{"formula": "tetragonal VNi", "sg": "P4/mmm", "xc": "r²SCAN", "total magnetic moment per atom [μB/atom]": 0.00}
{"formula": "zircon lutetium vanadate", "xc": "r²SCAN", "total magnetic moment per atom [μB/atom]": 0.00}
{"formula": "trigonal SrMg5Bi4", "sg": "P-3m1", "xc": "r2SCAN+rVV10", "total magnetic moment per atom [μB/atom]": 0.00}
{"formula": "Fe8Si", "sg": "I4/mmm", "xc": "r²SCAN", "total magnetic moment per atom [μB/atom]": 2.29}